Simulation summary

GGA-PBEsol gives Sr3Pd3Ga2Sn in No. 38 a mean atomic volume of 22 Å³ per atom.

PBEsol+SOC predicts that TaV5 in P2/m has an electronic density of states near the Fermi level (within about 0.4 eV) of 1.558 states/eV per atom.

GGA-PBEsol gives Fe5Co3 (100) in No. 139 (film 5.9 angstroms in thickness) an electronic density of states near the Fermi level (within about 0.2 eV) of 0.831 states/eV per atom, a spin polarisation of the electronic states near the Fermi level of -45.54 % and a maximum atom-resolved spin moment of 2.819 μ_B.

LDA predicts that neutral V_S (site 5 of 5) in TiSn3S5Se3 in No. 1 (cell size N_atoms = 24) has an electronic density of states near the Fermi level (within about 0.4 eV) of 0.168 states/eV per atom.

GGA-PBEsol predicts that neutral V_Te (site 3 of 3) in ordered Cd0.5Hg0.5S0.25Te0.75 in No. 1 (cell size N_atoms = 32) has an average nearest-neighbor outward relaxation at the defect site of -0.016 Å and a max. displacement of host atoms of 1.349 Å.

SG4 gives PtGeSb in No. 14 (remark: doubtful: it includes the strain energy of another functional's geometry) a formation enthalpy of -0.5 eV/atom.

MS-PBEl predicts that Ca2CoMoO6 in No. 87 has a total magnetic moment per atom of 0.1 Bohr magnetons per atom.

r²SCAN+SOC predicts that neutral Zn_Au in Zr2AuZn in No. 123 (32-atom cell, μi = μi(pure element)) (remark: doubtful: it includes the strain energy of another functional's geometry) has a formation energy E_f of 0.5 eV.